rhombohedral NiSbO₂ in R3̄m / r²SCAN+U / max. atomic-sphere spin moment ms 1.67 μB
triclinic IrLaO₅ in P1̄ / DFT (r2SCAN) / stiffness coefficient c45 1.1 GPa / stiffness coefficient c46 -14.9 GPa / stiffness coefficient c56 -25.2 GPa